First-principles data

crystal  symmetry  case  functional  remark  result
aqueous cleavage of the Ge-Ge bond of GeH3-GeH3 (a cluster model of germanium) by HF  -  3 additional explicit water molecules, 1 M etchant, direct pathway without adduct formation  LC-ωPBE-D3(BJ)/SMD//B3LYP-D4  this method missed its lab check  G_rel of the reactant complex (RC) at 25 °C, with the infinitely separated reactants set to zero 26.1 kJ/mol; transition-state free energy relative to infinitely separated reactants at 25 °C (Ge–F bond forms as Ge–Ge bond breaks, with 4 H transfers) 167.4 kJ/mol
dissociative electron attachment to gas-phase InBr₃(CO) producing InBr₃⁻ and CO  -  -  CCSD(T)//ωB97X-D3(BJ)  not checked against measurements  thermodynamic threshold energy at 0 K -2.13 eV
cubic diamond (C)  -  substitutional oxygen atom (O_C), net charge -1, electron spin 1/2, roughly Cs local symmetry  DD-PBE0 on HSE06 geometries  -  integrated spin density summed over all C sites 0.90 electrons; integrated spin density summed over all O sites 0.10 electrons
dissociation of an isolated GeClI molecule into GeCl and I⁻ upon capture of a free electron  -  -  CCSD(T)//ωB97X-D3(BJ)  not checked against measurements  thermodynamic threshold energy at 0 K -0.25 eV
wurtzite AlN with Mg on 25% of the cation sites and Ta on 12.5% of the cation sites  -  (0001) film at +2% biaxial strain, one quasi-random Al30Mg12Ta6N48 cell  PBEsol  the same calculation in r2SCAN+rVV10 missed its lab check  ordinary component of the high-frequency dielectric tensor, E ⊥ c 5.24; ε_∞ parallel to c 5.71
vapor-phase conversion of TiCl₄ to Ti(CH₃CH(CH₃)O)Cl₃ by protonolysis with CH₃CH(CH₃)OH (byproduct HCl)  -  -  ωB97M-V//ωB97X-D3(BJ)  this method missed its lab check on activation energies  Δ‡H at 298 K (singlet PES, referenced to separated reactants) 10.5 kJ/mol
4H-SiC  P6₃mc, no. 186  germanium replacing silicon (Ge_Si), 4H, hex. Si lattice site, uncharged, 1E+20 defects/cc  r2SCAN + T-matrix and Boltzmann transport  this method missed its lab check  average defect scattering rate of 2 THz phonons from the force-constant difference alone 0.0018 ns⁻¹; average defect scattering rate of 3 THz phonons from the force-constant difference alone 0.011 ns⁻¹; average defect scattering rate of 4 THz phonons from the force-constant difference alone 0.047 ns⁻¹; average defect scattering rate of 6 THz phonons from the force-constant difference alone 0.47 ns⁻¹; average defect scattering rate of 8 THz phonons from the force-constant difference alone 4.4 ns⁻¹; average defect scattering rate of 12 THz phonons from the force-constant difference alone 5.9 ns⁻¹
gaseous AuMe3  -  name: trimethylgold  binary-encounter-Bethe (BEB) theory on Hartree-Fock orbitals with an ωB97M-V threshold  not checked against measurements; Hartree-Fock's electronic state may differ from DFT's  total electron-impact ionization cross section at 10 eV 0.261 Å²; total electron-impact ionization cross section at 12 eV 0.700 Å²; total electron-impact ionization cross section at 15 eV 1.90 Å²; total electron-impact ionization cross section at 20 eV 5.18 Å²; total electron-impact ionization cross section at 30 eV 9.88 Å²; total electron-impact ionization cross section at 50 eV 13.8 Å²
Al  Fm3̄m, no. 225  (111) cleavage through a layer of substitutional Nb on Al sites, 1 Nb per 4 primitive in-plane unit cells (planar density 3.63 × 10¹⁴ cm⁻²), electrically neutral cell, fracture plane between layers initially 2.30 Å apart  r2SCAN  not checked against measurements  W_sep(with Nb) − W_sep(pure) per Nb atom for rigid cleavage 0.50 eV; maximum traction under rigid separation 15.4 GPa; relative change in cohesive strength (peak traction) vs. the pure crystal 13.0 %
oxygen at a Σ = 27 (115)[11̄0] symmetrical tilt boundary in an fcc copper bicrystal  -  A = 1.00 nm² per solute  RPBE  only its sign in r2SCAN was checked against measurements  Rice-Wang change in work of separation per solute atom, solute at its most stable site on either fracture surface (negative if embrittling) -1.41 eV
hydrogenated amorphous carbon (a-C:H) with 36% H (modelled as C96H54)  -  one HF molecule, at one cell's bottleneck, in a ring of 21 C atoms, centred 1.37 Å from the nearest atom of the undisturbed glass, closest contact H to H 1.56 Å  rev-vdW-DF2 on r2SCAN+rVV10 geometries  not checked against measurements; the glass is a bond-switching model  gas permeation barrier, taken as the maximum insertion energy along the easiest path through the glass with respect to the free gas 0.65 eV; overall diffusion barrier along the optimal minimum-energy path (MEP) through the glass, referenced to the lowest-energy site 1.22 eV
gaseous HfMe(NMe2)⁻  -  doublet, anion of: (dimethylamido)(methyl)hafnium  ωB97X-D3(BJ)  more diffuse functions might bind the anion more  Hirshfeld partial charge on hafnium -0.20 e; Hirshfeld fragment charge of the CH3 ligand -0.41 e; Hirshfeld charge on the NMe2 ligand -0.40 e; spin population (Hirshfeld) of the hafnium atom 0.96; Hirshfeld spin population on the methyl ligand 0.01; dimethylamido ligand spin population from Hirshfeld analysis 0.02
clean Mo(110)  -  reaction C4H7O* + H2O → butanal + OH* at a full inhibitor layer of butanal (bound by butanal → C4H7O* + ½ H2; 5.9 per nm²), 1.54 nm² surface unit cell, gas-phase pressure of 10 Pa  transition-state theory on r2SCAN+rVV10  this method missed its lab check on layers' densities and losses; the reference surface relaxed to a lower form  −k_B d ln k_des/d(1/T) of the gaseous product at 250 °C 0.64 eV; log10 A (s⁻¹) for desorption of the gaseous product at 250 °C 18.7; lg(k_des/s⁻¹) for gaseous product desorption, T = 250 °C 12.6
amorphous In-Ga-Zn oxide (In:Ga:Zn = 2:1:3)  -  O atom (bonded to 1 In, 1 Ga and 1 Zn; 3.61 Å from the defect) at an O vacancy holding two H (charge +2; as one H on metal and a hydroxyl; the missing O was bonded to 1 In and 3 Zn; nearest metals Zn at 1.7 Å, Zn at 2.2 Å, Zn at 2.2 Å, In at 2.5 Å and Zn at 3.0 Å)  LAK on r2SCAN geometries  such values missed their lab check; a learned potential made the glass  ¹⁷O QCC (C_Q) 4.00 MHz
hydroxylated α-Al₂O₃(0001) surface with 15.3 bridging OH groups per nm²  -  Si atom (in C2H7OSi; bonded to O and 2 C, and to O of the surface) of the adsorbed product of the step O-SiMe2(NMe2)* + H2O → O-SiMe2(OH)* + HNMe2 (earlier: SiMe2(NMe2)2 binds at O-H and loses NMe2 as HNMe2), at a coverage of 0.73/nm²  r2SCAN+rVV10  the product may have lower forms  internuclear distance of the silicon-oxygen bond 1.66 angstrom; minimum Si–C bond length 1.86 angstrom; max. Si-C bond distance 1.87 angstrom; Si–O(surf) bond length 1.65 angstrom; height along the surface normal, measured from the adsorbate-free slab's topmost heavy atom 1.8 angstrom
aqueous oxidation of the Ge-H bond of GeH(GeH3)2-H (a cluster model of germanium) by H2O2 with HCl  -  microsolvated by 3 additional waters, 1 M etchant with its components preassociated, oxidation in a single step  ωB97M-V/SMD//B3LYP-D4  this method missed its lab check; B3LYP-D4 and ωB97M-V disagree, so the saddle may be misplaced; ωB97M-V's barriers for Ge and SiGe are far above those from measured etch rates  ΔG‡ component at 25 °C from the electronic energy in vacuum 70.5 kJ/mol; continuum solvation contribution to the Gibbs energy of activation at 25 °C 12.6 kJ/mol; ZPE part of the Gibbs barrier (25 °C) -6.1 kJ/mol; thermal enthalpy contribution to ΔG‡ at 25 °C 3.2 kJ/mol; -TΔS term in the Gibbs free energy barrier at 25 °C 46.1 kJ/mol